When SrAg2Ge2 [I4/mmm, #139] is calculated with LAK (remark: not checked against measurements), the ρ₀λ product along a (constant mean free path approximation) is 18.6 ×10⁻¹⁶ Ω m², the c-axis ρ₀λ figure of merit in the constant-mean-free-path approximation is 13.1 ×10⁻¹⁶ Ω m² and the ρλ averaged over directions at constant λ is 16.3 ×10⁻¹⁶ Ω m². We ran DFT (PBEsol) on ScAu2 [I4/mmm, #139] (after r2SCAN structural relaxation) and found that its ρ₀λ product along a (constant mean free path approximation) is 15.8 ×10⁻¹⁶ Ω m², its c-axis ρ₀λ figure of merit in the constant-mean-free-path approximation is 16.7 ×10⁻¹⁶ Ω m² and its ρ×λ figure of merit (constant mean free path, from the isotropic average of the conductivity tensor) is 16.1 ×10⁻¹⁶ Ω m². We ran HSE06 hybrid DFT on L12 Ag3In (after r2SCAN structural relaxation) and found that its ρ₀λ figure of merit in the constant-mean-free-path approximation is 9.18 ×10⁻¹⁶ Ω m². When Lu3Ni8Al [P6_3/mmc, #194] (after r2SCAN structural relaxation) is calculated with HSE06 hybrid DFT, the ρ₀λ product along a (constant mean free path approximation) is 24.7 ×10⁻¹⁶ Ω m², the c-axis ρ₀λ figure of merit in the constant-mean-free-path approximation is 12.5 ×10⁻¹⁶ Ω m² and the ρ×λ figure of merit (constant mean free path, from the isotropic average of the conductivity tensor) is 18.6 ×10⁻¹⁶ Ω m². We ran LAK on B2 OsAl (after r2SCAN structural relaxation) and found that its ρ₀λ figure of merit in the constant-mean-free-path approximation is 5.66 ×10⁻¹⁶ Ω m². We ran HSE06 hybrid DFT on lutetium monosilicide [Cmcm, #63] (crystal structure from r2SCAN, cell edges c, a, b in order of increasing length) and found that its ρ₀λ product along a (constant mean free path approximation) is 46.2 ×10⁻¹⁶ Ω m², its ρλ along the b axis at constant λ is 31.7 ×10⁻¹⁶ Ω m², its c-axis ρ₀λ figure of merit in the constant-mean-free-path approximation is 7.47 ×10⁻¹⁶ Ω m² and its ρ×λ figure of merit (constant mean free path, from the isotropic average of the conductivity tensor) is 16.0 ×10⁻¹⁶ Ω m². We ran HSE06 hybrid DFT on Mg2Cu [Fddd, #70] (lattice parameters ordered a < b < c) (remark: not checked against measurements) and found that its ρ₀λ product along a (constant mean free path approximation) is 11.8 ×10⁻¹⁶ Ω m², its ρλ along the b axis at constant λ is 14.2 ×10⁻¹⁶ Ω m², its c-axis ρ₀λ figure of merit in the constant-mean-free-path approximation is 16.7 ×10⁻¹⁶ Ω m² and its ρλ averaged over directions at constant λ is 14.0 ×10⁻¹⁶ Ω m². When NiAs-type PtSb (after r2SCAN structural relaxation) is calculated with DFT (PBEsol), the ρ₀λ product along a (constant mean free path approximation) is 10.2 ×10⁻¹⁶ Ω m², the c-axis ρ₀λ figure of merit in the constant-mean-free-path approximation is 10.9 ×10⁻¹⁶ Ω m² and the ρ×λ figure of merit (constant mean free path, from the isotropic average of the conductivity tensor) is 10.4 ×10⁻¹⁶ Ω m². We ran DFT (PBEsol) on Li3Pd [Fm-3m, #225] (after r2SCAN structural relaxation) and found that its ρ₀λ figure of merit in the constant-mean-free-path approximation is 13.1 ×10⁻¹⁶ Ω m². We ran HSE06 hybrid DFT on Mo6SbS8 [R-3, #148] (after r2SCAN structural relaxation) and found that its ρ₀λ product along a (constant mean free path approximation) is 71.5 ×10⁻¹⁶ Ω m², its c-axis ρ₀λ figure of merit in the constant-mean-free-path approximation is 26.0 ×10⁻¹⁶ Ω m² and its ρ×λ figure of merit (constant mean free path, from the isotropic average of the conductivity tensor) is 45.2 ×10⁻¹⁶ Ω m². When AuCu3-type LuGa3 (after r2SCAN structural relaxation) is calculated with r²SCAN+SOC, the ρ₀λ figure of merit in the constant-mean-free-path approximation is 9.16 ×10⁻¹⁶ Ω m². When Mg2Ir5GaB2 [P4/mbm, #127] (after r2SCAN structural relaxation) is calculated with LAK, the ρ₀λ product along a (constant mean free path approximation) is 21.9 ×10⁻¹⁶ Ω m², the c-axis ρ₀λ figure of merit in the constant-mean-free-path approximation is 11.8 ×10⁻¹⁶ Ω m² and the ρ×λ figure of merit (constant mean free path, from the isotropic average of the conductivity tensor) is 17.1 ×10⁻¹⁶ Ω m².